[r²SCAN] (111)-oriented La₃Ni₃Sn₄ surface (I-43d), spin-unpolarized: surface energy = 1.0 J/m²
[r²SCAN+rVV10] AuInSe2 (I-42d): volume = 27 Å³ per atom
[HSE06+D3] PrCdAsO (P4/nmm) (remark: 4f levels left out): computed band gap = 1.9 eV
[HSEsol] Rb₁₆K₇CuRh₈Cl₄₈ (Cm): formation energy = -1.6 eV per atom
[r²SCAN] (10-11)-oriented SmIr₃B₂ surface (P6/mmm): adsorption energy of H2O by r2SCAN = -1.04 eV, adsorption energy of NH3 by r2SCAN = -1.25 eV, adsorption energy of H2O less that of NH3 by r2SCAN = 0.213 eV
[r²SCAN] Ba3BP3O12 (Ibca): formation energy = -3.0 eV per atom
[r²SCAN+rVV10] Li₂CdSb (Fm-3m): volume = 19 Å³ per atom
[r²SCAN+rVV10] Cu₈Cd₄Sn₃OsTe₈Se₈ (Imm2): volume = 26 Å³ per atom
[r²SCAN] LuBiS₃ (R3c): shear modulus = 24 GPa, Young's modulus = 65 GPa
[r²SCAN+rVV10] YGe3 (Cmcm): shear modulus = 60 GPa, Young's modulus = 145 GPa
[r²SCAN] TmBiO₃ (R3c) (remark: 4f levels left out): computed band gap = 3.6 eV
[HSE06] CaSiP2 (P41212): computed band gap = 1.7 eV